Calculated properties

Q: What does PBEsol ΔSCF on r2SCAN+rVV10 geometries give for a surface Co atom (bonded to 9 Co, and to C of the adsorbate; 0.1 Å above the adsorbate-free surface's top heavy atom) beside intact adsorbed Pt(MeCp)Me3 on bare Co(0001) (coverage 1.19 per nm²) (remark: its lab check passed, but had no case like this; at best metastable, as a reacted form is lower; about the mean of a spin-split line)?
A: The XPS chemical shift of Co 2p3/2 from the substrate component is -0.14 eV.